OH-terminated amorphous HfO₂ (6.7 OH nm⁻²), band of the antisymmetric C-H stretch of CH3 bonded to Si (6 modes per cell) at the reacting site after the step O-H* + SiMe3(NMe2) → O-SiMe3* + HNMe2, 1.2 nm² cell
functional: r2SCAN+rVV10
remark: such values missed their lab check in r2SCAN+rVV10; one small patch, and a learned potential made the glass; the product may have lower forms
harmonic wavenumber (intensity-weighted mean): 3083 cm-1
anharmonic wavenumber (Morse estimate): 2955 cm-1
harmonic wavenumber with D in place of H: 2279 cm-1

gallium(III) phosphide, P_Ga center, charge 0, C3v symmetry, local vibrational mode: the 2nd highest of 3, mostly of atoms other than the defect's P, 2-fold degenerate, in a phonon gap
functional: DFT-r2SCAN
remark: its lab check passed, but had no case like this
harmonic wavenumber: 316 cm-1
harmonic wavenumber (64-site cell, one k-point): 318 cm-1